Simulation summary

monoclinic VMn6SbO12 (C2/m, monoclinic) by PBE+U => formation energy -1.9 eV per atom